Calculated properties

r2SCAN ΔSCF run on a-Ga2O3, metal with a share of the trapped electrons at an O vacancy (charge 0) (remark: not checked against measurements; a learned potential made the glass; some sites include a lasting rearrangement of the glass) finished: Ga 2p BE shift vs. the defect-free film's Ga mean (average of 62 Ga sites) = -0.35 eV, lower end of the range of Ga 2p binding-energy shifts ΔEb at 62 Ga sites (zero at the Ga mean of the film without defects) = -0.96 eV, Ga 2p BE shift vs. the defect-free film's Ga mean (highest of 62 sites occupied by Ga) = 0.24 eV, 1σ scatter in ΔEB(Ga 2p) over 62 sites where the atom is Ga = 0.31 eV, Ga 2p XPS binding-energy shift from the element's average in the defect-free film (mean over the 41 sites 3-fold coordinated by O) = -0.31 eV, Ga 2p XPS binding-energy shift from the element's average in the defect-free film (mean over the 19 sites 4-fold coordinated by O) = -0.42 eV
DFT (PBEsol) run on phosphorus adatom on hafnium (0001) (remark: not checked against measurements) finished: adsorption energy relative to the free atom (negative = bound) = -5.863 eV
PBE0-D3(BJ)//ωB97X-D3(BJ) run on vapor-phase conversion of RuF5 to Ru(N(CH3)2)F4 by protonolysis with HN(CH3)2 (byproduct HF) (remark: the same calculation in ωB97M-V missed its lab check on transition metals' reaction enthalpies) finished: enthalpy change from reactants to products at 298 K = -147.5 kJ mol⁻¹
G0W0@ωB97X-D3(BJ)//ωB97X-D3(BJ) run on gaseous ReO3Cl, name: chlorotrioxorhenium (remark: not checked against measurements) finished: ionisation energy of occupied level 1, counted from the highest, degenerate levels grouped = 12.4 eV, ionisation energy of occupied level 2, counted from the highest, degenerate levels grouped = 12.6 eV, ionisation energy of occupied level 3, counted from the highest, degenerate levels grouped = 13.3 eV, ionisation energy of occupied level 4, counted from the highest, degenerate levels grouped = 13.3 eV, ionisation energy of occupied level 5, counted from the highest, degenerate levels grouped = 14.9 eV, ionisation energy of occupied level 6, counted from the highest, degenerate levels grouped = 15.9 eV
r2SCAN + T-matrix and Boltzmann transport run on rhombohedral GaInZnO4 (space group R3m, #160), Mn at the Zn position, ordered model, charge +1, 4 unpaired electrons, no free-carrier scattering, averaged over directions (remark: this method missed its lab check on dopants that give free carriers; the defect's scattering is probably a little low; leaves out scattering by the defect's spin or reorientation; the real, disordered material conducts heat much less well) finished: κL at room temperature with 1 × 10¹⁷ defects/cm³ = 24.0 W/(m·K), κph (T = 300 K, n_def = 1 × 10¹⁸ cm⁻³) = 24.0 W/(m·K), phonon contribution to the thermal conductivity at room temperature with 1 × 10¹⁹ defects per cm³ = 23.7 W/(m·K), κL at room temperature with 1 × 10²⁰ defects/cm³ = 21.8 W/(m·K), 300 K lattice thermal conductivity at a defect density of 1E21 cm-3 = 15.1 W/(m·K)
G0W0@ωB97X-D3(BJ)//ωB97X-D3(BJ) run on gaseous GaH3(C2H4), name: (ethylene)trihydridogallium finished: ionisation energy of occupied level 1, counted from the highest, degenerate levels grouped = 10.7 eV
DFT (PBEsol) run on bcc Mo(001)/F/bcc Mo(001) junction with 6.7 F atoms per nm², listed from the bottom up, close-packed rows parallel (remark: the same calculation in r2SCAN missed its lab check; an idealized interface) finished: lowest work of separation over all cuts = 3.20 J/m2
r2SCAN+rVV10 run on (101) surface of α-cristobalite SiO2 with 4.9 Q³ silanols/nm², band of the O-H stretch of weakly hydrogen-bonded OH bonded to Si (the higher in wavenumber of 2 such; one mode per cell) at the reacting site after the step O-SiMe3* + BCl3 → O-BCl2* + SiMe3Cl (earlier: SiMe3(NMe2) binds at O-H and loses NMe2 as HNMe2), 1.6 nm² cell (remark: such values missed their lab check in r2SCAN+rVV10; the product may have lower forms; rough for a hydrogen-bonded group) finished: anharmonicity-corrected wavenumber (Morse model) = 3633 cm⁻¹